Simulation summary

| compound | symmetry | system | theory | remark | result | experiment |
|---|---|---|---|---|---|---|
| stannite copper cadmium germanium selenide | I-42m | substitutional Ti on the Ge site, 1 in 4 | r2SCAN | - | theoretical widest gap near the Fermi level 0.508 eV; theoretical gap between filled and empty levels 0.508 eV | undoped Cu2CdGeSe4 (α, stannite type, I-42m): band gap 1.29 eV |
| lutetium(III) telluride (001) surface | Fddd | 12.6 Å film | PET-OMAD-S (machine-learned potential) | - | surface energy 0.3 J/m² | - |
| ZrCoNiZn | F-43m | neutral Ni-on-Co antisite, 32-atom cell | r2SCAN | - | spin polarisation near the Fermi level 37.88 % | - |
| Sc4BBr3Cl2 | P-1 | substitutional S on the Br site (site 1 of 2), 1 in 9 | LDA | - | density of states within about 0.4 eV of the Fermi level 0.401 states/eV per atom | - |
| rock-salt strontium oxide | - | - | r2SCAN+rVV10 | - | density 5.032 g/cm³; mean distance to the nearest neighbour 2.576 Å; mean distance from Sr to its 4 nearest neighbours 2.576 Å | density 4.99 g/cm³ (cubic, single crystal, 300 K) |
| VNi2Zn | P4/mmm | - | LDA | - | lowest optical phonon at the zone centre (negative if imaginary) 154.9 cm⁻¹ | - |
| WRh (110) surface | P4/mmm | 5.8 Å film | MS-PBEl | - | work function 4.6 eV | - |
| LaNi6Si4 | P-6m2 | In substituting for Si (9-fold site), 1 in 12 | r2SCAN+rVV10 | - | density of states within about 0.4 eV of the Fermi level 0.538 states/eV per atom | - |
| LaInAl | P31m | substitutional Ag on the In site, 1 in 9 | HISS | - | density of states within about 0.4 eV of the Fermi level 0.445 states/eV per atom | - |
| Ag2ZnSnS4 | I-42m | Nb substituting for Ag, 1 in 10 | SCAN+rVV10 | doubtful: it includes the strain energy of another functional's geometry | substitution energy 0.4 eV | - |
| magnesium tin nitride (110) surface | I-42d | 5.1 Å film | TPSS | doubtful: it includes the strain energy of another functional's geometry | surface energy 1.7 J/m² | - |
| BaPdP | P63/mmc | (11-20) surface, 6.2 Å film | r2SCAN | - | mean distance to the nearest neighbour 2.653 Å; distance between the film's outermost nuclei 4.431 Å; shortest distance between two atoms 2.320 Å | - |
| Cr3Ni3C2N2 | Cm | - | AM05 | doubtful: it includes the strain energy of another functional's geometry | energy of mixing from Cr3CN and Ni3CN in the Cmcm structure -30.30 meV/atom | - |
| RhSbS3 | - | substitutional Ir on the Rh site in a sheet, 1 in 8 | HISS | - | theoretical widest gap near the Fermi level 1.413 eV; theoretical gap between filled and empty levels 1.413 eV | - |
| NiCu2Sn4 | C2/m | (010) surface, 6.2 Å film | HSE06 | - | theoretical band gap 0.0 eV | - |
| SnS | I4/m | (110) surface, 11.8 Å film | MS-PBEl | - | ionization energy 5.3 eV | SnS (Pnma): ionisation energy 4.71 eV (single crystal, 300 K, XPS) |
| W2TiVO8 | Pmm2 | neutral vanadium self-interstitial, 24-atom cell | MS-PBEl | - | density of states within about 0.4 eV of the Fermi level 0.429 states/eV per atom; spin polarisation near the Fermi level 12.95 %; net spin moment of the cell 7.961 μB; largest spin moment on one atom 2.573 μB | - |
| PdCoGe | P-62m | substitutional Fe on the Co site, 1 in 9 | PET-OMat-S (machine-learned potential) | not the ground state | substitution energy -0.1 eV | - |
| In2SeS | P6_3mc | - | PET-OMat-S+D3(BJ) (machine-learned potential) | - | lowest optical phonon at the zone centre (negative if imaginary) 13.22 cm⁻¹ | - |
| CoPt2 (001) surface | Cmcm | 3.8 Å film | optPBE-vdW | - | density of states within about 0.2 eV of the Fermi level 1.616 states/eV per atom; spin polarisation near the Fermi level -51.56 %; largest spin moment on one atom 2.014 μB | - |
| BaGa3Al (100) surface | I4mm | 11.4 Å film | MACE-MPA-0 (machine-learned potential) | - | surface energy 0.6 J/m² | - |
| ScNi6P4 | P-6m2 | neutral Ni-on-P antisite (9-fold site), 33-atom cell, from the pure elements | PBEsol | - | formation energy 2.5 eV | - |
| Au2Al (010) surface | Cmc2_1 | 8.9 Å film | r2SCAN | - | mean distance to the nearest neighbour 2.581 Å; distance between the film's outermost nuclei 7.202 Å; shortest distance between two atoms 2.561 Å | - |
| CaSc4Ga5 | P4/mmm | (110) surface, 4.8 Å film | PBEsol | - | density of states within about 0.2 eV of the Fermi level 0.668 states/eV per atom | - |
| HfTi2GeO8 | Immm | - | HSE06 | - | volume 11 Å³ per atom | - |
| BaCaCdAs2 (100) surface | Cmc2_1 | 6.6 Å film | r2SCAN | - | electron affinity 3.1 eV | - |
| Cd2Zn4S3Se3 | P3m1 | P substituting for S (site 1 of 3), 1 in 12 | DD-PBE0 | - | theoretical gap between filled and empty levels 0.000 eV | - |
| GeSiC | P-3m1 | neutral Si-on-C antisite, 24-atom cell, from the pure elements | vdW-DF-cx | doubtful: it includes the strain energy of another functional's geometry | formation energy -0.3 eV | - |
| Ge2Bi2Se5 | P-3m1 | sheet, 1 layer | evGW0@r2SCAN | - | theoretical band gap 1.0 eV | - |
| Sn3TeSe3 | P2_1/m | - | LDA | - | formation energy -0.3 eV per atom | - |
| ScZnCrO4 | Imma | neutral Cr-on-Sc antisite, 28-atom cell, from the pure elements | HSE06 | doubtful: it includes the strain energy of another functional's geometry | formation energy 3.1 eV | - |
| dicobalt carbide (001) surface | Pnnm | 4.3 Å film | PBEsol | - | density of states within about 0.2 eV of the Fermi level 1.207 states/eV per atom; spin polarisation near the Fermi level -48.51 %; largest spin moment on one atom 1.063 μB | - |